Simulation summary

θ-TaN(0001) with a full layer of NH in the next N sites and adsorbed OH, adsorbed without dissociation, 1.12/nm² by RPA@PBEsol//r2SCAN+rVV10 (remark: not checked against measurements; an idealized termination; at best metastable, as a reacted form is lower in r2SCAN+rVV10; a bond of the surface opens) -> adsorption energy (negative if bound) -1.46 eV